When the recoil ejection of Cl from the surface of m-ZrO2(-111) (bare, then O exchanged for 2 Cl, 0.8/nm²) (T = 0 K, cell area A = 1.33 nm², E_recoil = 6.208 eV, outward and ⊥ surface, Cl bound to 2 substrate Zr atoms, height −0.16 Å relative to the topmost atom, single trajectory) is calculated with r2SCAN molecular dynamics, the upward displacement of the Cl atom at 85.04 fs is 3.53 Å.